{"formula": "Sn4SeS3", "sg": "Pm", "xc": "rev-vdW-DF2", "energy relative to the Cm order with 50% unlike pairs [meV/atom]": -1.393}
{"formula": "triclinic Cu2ZnGeTe3Se", "sg": "P1, triclinic", "case": "P1 configuration, 42% heteroatomic pairs", "xc": "BEEF-vdW", "remark": "doubtful: it includes the strain energy of another functional's geometry", "energy relative to the Cm order with 50% unlike pairs [meV/atom]": 1.479}
{"formula": "Ga3Al5As8", "sg": "Cm", "case": "Cm order with 58% unlike pairs", "xc": "DFT (LDA)", "remark": "doubtful: it includes the strain energy of another functional's geometry", "energy relative to the Cm order with 50% unlike pairs [meV/atom]": 0.439}
{"formula": "orthorhombic Ag2HgGeSeTe3", "sg": "Aem2, orthorhombic", "case": "Cm configuration, 42% heteroatomic pairs", "xc": "MS-PBEl", "remark": "doubtful: it includes the strain energy of another functional's geometry", "energy relative to the Cm order with 50% unlike pairs [meV/atom]": 0.585}
{"formula": "orthorhombic Li3AsSSe3", "sg": "Amm2, orthorhombic", "case": "Cm configuration, 42% heteroatomic pairs", "xc": "SCAN", "remark": "doubtful: it includes the strain energy of another functional's geometry", "energy relative to the Cm order with 50% unlike pairs [meV/atom]": 164.0}
{"formula": "monoclinic Li2PbGeS3Se", "sg": "Cc, monoclinic", "xc": "SCAN+rVV10", "remark": "doubtful: it includes the strain energy of another functional's geometry", "energy relative to the Cm order with 50% unlike pairs [meV/atom]": 0.843}
{"formula": "Ag2CdSiSeTe3", "sg": "Cm", "case": "P1 order with 50% unlike pairs", "xc": "PET-OMAD-S (machine-learned potential)", "remark": "doubtful: a label or description may not fit the structure that was computed", "energy relative to the Cm order with 50% unlike pairs [meV/atom]": -0.008}